DFT results

rev-vdW-DF2//r2SCAN+rVV10 run on fluorinated monoclinic HfO2(-111), with 18.3 F per nm², reaction Hf(OiPr)* + F* + iPrOH(g) → Hf(OiPr)2* + HF(g) at a top Hf atom (originally bonded to 6 F; already out on the surface, 6.3 Å from its lattice site), in a rebuilt form of the surface, 1.31 nm² cell (remark: not checked against measurements; a state may be metastable; includes a rearrangement of the surface; the surface has many rebuilt forms, and lower ones may exist; the surface is metastable, as it has a lower form) finished: reaction energy of the ligand's uptake = -0.18 eV
ωB97M-V//r2SCAN+rVV10 run on SiH2Cl2 on GaAs(100)-(2×2) whose outermost layer consists of As-S pairs, coverage 0.78 per nm², intact (remark: not checked against measurements) finished: energy of adsorption, negative when adsorption is favorable = -0.64 eV
LAK with a full core hole on r2SCAN geometries run on amorphous In-Ga oxide (In:Ga = 1:1), O atom (neighbours Ga at 1.92 Å (which has 4 O), In at 2.15 Å (5 O), In at 2.25 Å (6 O), In at 2.34 Å (6 O); 3.96 Å from the defect) at an O vacancy (charge +2; the missing O was bonded to 1 In and 2 Ga; nearest metals Ga at 2.1 Å, In at 2.3 Å, Ga at 2.4 Å, Ga at 3.0 Å and In at 3.5 Å) (remark: such values missed their lab check; a learned potential made the glass) finished: O K-edge XANES onset shift (same atom, with defect minus without) = 0.46 eV, ΔE_centroid (O K-edge XAS, relative to the same atom without the defect) = -0.26 eV
r2SCAN meta-GGA run on RhAl (space group Pm-3m, #221), freestanding 0.43 nm thick membrane with (111) surface orientation, made, 5 atomic layers, both faces Al-terminated, 300 K, current along [1-21] (remark: not checked against measurements) finished: ballistic conductance per unit width for a Fermi level shift of -0.2 eV = 6.17 G₀/nm, ballistic conductance per unit width for a Fermi level shift of -0.1 eV = 4.39 G₀/nm, ballistic conductance per unit width for a Fermi level shift of +0.1 eV = 3.97 G₀/nm, ballistic conductance per unit width for a Fermi level shift of +0.2 eV = 3.30 G₀/nm
rev-vdW-DF2 run on 5-layer MoSe2 stacked AbA BcB AbA BcB CaC from bottom to top, sites lettered from the bottom, anions in capitals (remark: not checked against measurements) finished: difference in mean electrostatic potential at the atomic sites (layer 2 minus layer 1, counted from the bottom) = -40.6 mV, difference in mean electrostatic potential at the atomic sites (layer 3 minus layer 2, counted from the bottom) = 49.9 mV, difference in mean electrostatic potential at the atomic sites (layer 4 minus layer 3, counted from the bottom) = -52.7 mV, difference in mean electrostatic potential at the atomic sites (layer 5 minus layer 4, counted from the bottom) = -63.3 mV
r2SCAN+rVV10 run on clean Mo(110), band of the C-H stretch of CH3 bonded to C (the higher in wavenumber of 2 such; 2 modes per cell) at the reacting site after the step SiH3(NiPr2) → SiH3* + NiPr2*, 1.1 nm² cell (remark: the product may have lower forms) finished: mean bond distance of the stretching bonds = 1.094 angstrom, longitudinal Cartesian force constant between the bonded atoms = 29.8 eV/Å²
HISS run on V_N near the Al2SiO5/GaN(0001) interface, 0.8 Å into the GaN from interface 2, the N face, (000-1), of GaN against Al2SiO5, total charge +2, reaction: H in the N vacancy → the vacancy + H on a nearby anion (remark: one path at one site in one model; may include a change elsewhere in the stack; not checked against measurements) finished: forward activation energy = 2.39 eV, reverse energy barrier = 0.57 eV, reaction energy = 1.81 eV
r2SCAN with HSE06 band edges run on luzonite Ga3AlAs4 (space group P-43m, #215), zinc substitutional on gallium (Zn_Ga), an ordered alloy (remark: this method missed its lab check) finished: most positive stable charge state = 0.00 e, q_min (lowest stable charge state) = -1 e
r2SCAN+rVV10 run on wurtzite AlN with oxygen substituted on 6.25% of anion sites and a compensating cation-vacancy concentration of 2.08% of cation sites, (0001) film at +1% biaxial strain, Al47N45O3 cell, lowest unconstrained path found for polarization reversal in 48 formula units (remark: not checked against measurements) finished: polarization reversal barrier = 79.9 meV per formula unit
PBEsol ΔSCF on r2SCAN+rVV10 geometries run on surface-hydroxylated anatase TiO2(001) (4.7 OH_t/nm²), O atom (in CH3O3S; bonded to S, and to Ti of the surface; one of 2 alike) of reacted MeSO3H (split into CH3O3S (on Ti) and H (on O)), coverage 0.78 per nm² (remark: not checked against measurements; the real surface's full reconstruction is left out; other products may be lower) finished: core-level shift (CLS) of O 1s with respect to O bound to S in the free methanesulfonic acid molecule = -0.85 eV
DFT (PBEsol) run on substitutional S at the Al site of the Σ5 (310)[001] symmetric tilt grain boundary in CsCl-type IrAl, one solute atom per 0.85 nm² (remark: not checked against measurements; the solute relaxes over 1 Å off that site) finished: minimum segregation energy over all sites, relative to a substitutional site in bulk IrAl (negative if bound) = -1.96 eV
rev-vdW-DF2 run on hydroxylated monoclinic HfO2(-111), with 2.3 terminal OH and 2.3 bridging OH per nm², band of the symmetric C-O stretch of O bonded to C and Hf (mixed with the C-C stretch of C bonded to C and two O; one mode per cell) at the reacting site after the step OH* + CF3COOH → O2CCF3* + H2O, 1.3 nm² cell (remark: not checked against measurements; the product may have lower forms) finished: IR intensity per cell with the field normal to the surface = 39 km/mol